Sr5As3H (space group P63/mcm) / r2SCAN+rVV10 / magnetic moment: 0.0 μB per atom
rubidium lead trichloride (space group Im-3) / r2SCAN / magnetic moment: 0.0 μB per atom
inverse spinel magnesium thioindate (space group Imma) / r2SCAN+rVV10 / magnetic moment: 0.0 μB per atom
ThNbAsH (space group P4/nmm) / PBEsol / magnetic moment: 0.0 μB per atom
RbAlGe2O6 (space group Cmcm) / r2SCAN+rVV10 / magnetic moment: 0.0 μB per atom
Li2CrAs2 (space group I-42d) / PBE / magnetic moment: 0.4 μB per atom
rock-salt ytterbium(II) oxide / HSE06 / magnetic moment: 0.0 μB per atom
BaLaScTcO6 (space group R3) / r2SCAN / magnetic moment: 0.0 μB per atom
KYS2 (space group R-3m) / r2SCAN / magnetic moment: 0.0 μB per atom
VCrBC (space group Cmcm) / r2SCAN / magnetic moment: 0.0 μB per atom
aluminum orthophosphate (space group I23) / r2SCAN / magnetic moment: 0.0 μB per atom
dipotassium tetrafluoroberyllate (space group I-4) / HSE06 / magnetic moment: 0.0 μB per atom